DFT results

Within r2SCAN+rVV10, K5Ti3O6F5 (P21) (remark: without LO-TO splitting) is found to have a highest zone-center phonon of 899 cm⁻¹. TeCl2 (tellurium dichloride) (P21/m, #11) was studied in r2SCAN+D4 (remark: without LO-TO splitting), where its highest zone-center phonon equals 335 cm⁻¹. Within r2SCAN+rVV10, TlLuS2 (R-3m, #166) (remark: without LO-TO splitting) is found to have a highest zone-center phonon of 288 cm⁻¹. Within r2SCAN+rVV10, CaPb2Cl6 (P-62m, #189) (remark: without LO-TO splitting) is found to have a highest zone-center phonon of 255 cm⁻¹. Within r2SCAN+rVV10, CsHfOF3 (Pmmm, #47) (remark: without LO-TO splitting) is found to have a highest zone-center phonon of 550 cm⁻¹. When SrF2 (fluorite, Fm-3m) is measured, the highest zone-centre phonon is 383 cm⁻¹ (300 K). SrF2 (strontium fluoride) (P-62m, #189) was studied in DFT (r2SCAN) (remark: without LO-TO splitting), where its highest zone-center phonon equals 392 cm⁻¹. Within r2SCAN+rVV10, ZnC2N3 (C2/m) (remark: without LO-TO splitting) is found to have a highest zone-center phonon of 2299 cm⁻¹. Within r2SCAN+rVV10, Ba3BiN (P63/mmc) (remark: without LO-TO splitting) is found to have a highest zone-center phonon of 447 cm⁻¹.